First-principles data

optB88-vdW run on hexagonal ScZrSnN (P63mc) (remark: doubtful: it includes the strain energy of another functional's geometry) finished: formation energy = -1.33 eV/atom
DFT-r2SCAN run on chalcopyrite zinc silicon nitride, (110)-plane biaxial strain: -1% finished: static dielectric constant = 9.1
DFT-HSE06 run on orthorhombic Lu3ScS3O4 (Amm2) finished: highest zone-centre vibration of the computed cell = 579.6 cm⁻¹, energy of mixing from Lu4S3O4 and Sc4S3O4 in the Amm2 structure = -4.249 meV/atom
DFT-HSE06 run on RbBaSrO6Cl (R3m) finished: calculated band gap = 2.78 eV
DFT-HSE06 run on orthorhombic CrGe2 (Fmmm) finished: volume = 13.4 Å³/atom
optB86b-vdW run on orthorhombic GaAlB2N4 (Amm2) finished: bulk modulus = 259 GPa
SCAN run on tetragonal Hf4NiGe (I422) (remark: doubtful: the average over energy may be far from the value at the Fermi level itself, and can even change the other way) finished: density of states within about 0.2 eV of the Fermi level = 1.099 states/eV per atom
DFT-HSE06 run on Ti3InN (Pm-3m) (remark: without LO-TO splitting) finished: highest zone-center phonon = 586 cm-1
MACE-MPA-0+D3(BJ) (machine-learned potential) run on triclinic AsF4 (P1), at 6 GPa finished: lowest optical phonon at the zone centre (negative if imaginary) = 66.86 cm⁻¹
DFT-HSE06 run on orthorhombic AgPdIn2Bi2 (F222) (remark: without LO-TO splitting) finished: highest zone-center phonon = 146 cm-1
DFT-PBEsol run on triclinic Ca4SnN4 (P-1) finished: volume = 16.3 Å³/atom
DFT-PBEsol run on tetragonal WAgPtNi (I-4m2) finished: resistivity at 300 K = 37.1 μΩ cm